Q: What does r2SCAN+U give for CuPdO2 in I4122?
A: The mean atomic volume is 11.6 Å3/atom.

Q: What does DFT-r2SCAN give for the (01-18) surface of Ti3NbC2N2 in R-3m?
A: The electron work function is 3.26 eV.

Q: What does DFT-r2SCAN give for Mg3Sc4O8 in R-3m?
A: The mean atomic volume is 10.9 Å3/atom.

Q: What does Boltzmann equation in PET-OMat, on a structure that the potential relaxed and DFT didn't give for MgNiO2 in P4/mmm (temperature: 300, grain: 20) (remark: without scattering by spins)?
A: The mean LTC at 300 K (phonon Boltzmann equation, machine-learned force field) is 32.72 W/(m K), the largest eigenvalue of the κl tensor at 300 K (MLIP + BTE) is 33.76 W/(m K), the MLIP-BTE phonon thermal conductivity at 300 K, minimised over all directions is 30.64 W/(m K), the ratio of κL along the most conductive direction to that along the least conductive at 300 K (Boltzmann transport, ML interatomic potential) is 1.10, the orientation-averaged phonon thermal conductivity at 300 K excluding phonon-isotope scattering (BTE with MLIP force constants) is 33.97 W/(m K) and the aa component of the lattice thermal conductivity tensor at 300 K (phonon Boltzmann equation, ML interatomic potential) is 33.76 W/(m K).

Task: estimate the DFT-HSE06 result for GaGe2Si4As in R3m.
Answer: theoretical minimum vertical gap between the valence and conduction bands 1.44 eV

Q: What does r2SCAN+rVV10 give for a (11-1)-oriented surface of baddeleyite (ZrO2)?
A: The specific surface energy is 1.37 J m⁻².
Measurements on ZrO2 (monoclinic, P21/c) find a mean surface energy of 3.4 J/m² (surface enthalpy, anhydrous surface, averaged over facets, calorimetry on nanoparticles).

Q: What does a calculation of effective masses (r2SCAN on HSE06's structure, without spin-orbit coupling) give for Na2CdGeO4 in Pmn21?
A: The VB1–VB2 splitting at the VBM is 0.23 eV.

Q: What does DFT-r2SCAN give for Ga4OSe4 in P-3m1?
A: The theoretical minimum vertical gap between the valence and conduction bands is 1.91 eV.

Task: estimate the DFT-r2SCAN result for YAlO3 in Pnma.
Answer: percentage of the positive CTE contribution offset by negative-Grüneisen modes at 300 K (r2SCAN) 0.00 % and direction-averaged CLTE at 300 K (full QHA with r2SCAN) 7.1 ppm/°C
In the lab, it shows a linear thermal expansion coefficient of 9 10⁻⁶/K (perovskite, single crystal).

Q: What does DFT-r2SCAN give for a (211)-oriented surface of ScSi in Pnma?
A: The specific surface energy is 1.42 J m⁻².

Q: What does DFT-HSE06 give for ZnMn2WN4 in Pmn21 (temperature: 300)?
A: The relative weight of the four-phonon channel in the scattering of phonons that carry heat, from HSE06-based Boltzmann transport at 300 K is 7.7 % and the phonon mean free path at which the normalized cumulative κL reaches 0.5 (BTE with HSE06, T = 300 K) is 142.7 nm.

Task: estimate the r2SCAN+rVV10 result for AgCd2InS4 in Cm.
Answer: a-axis lattice thermal conductivity at 300 K (r2SCAN, phonon BTE) 0.93 W/(m K), b-axis κl at T = 300 K obtained by solving the BTE with the r²SCAN functional 1.56 W/(m K), lattice thermal conductivity along the c axis at 300 K (BTE, r2SCAN) 0.96 W/(m K), phonon mean free path at 50% cumulative lattice thermal conductivity at 300 K (BTE, r2SCAN) 7.0 nm, Tr(κL)/3 of the isotopically pure material at 300 K (BTE, r2SCAN functional) 1.15 W/(m K) and fractional four-phonon contribution to the inverse lifetime of heat-carrying phonons at 300 K from Boltzmann transport theory at the r2SCAN level 35.3 %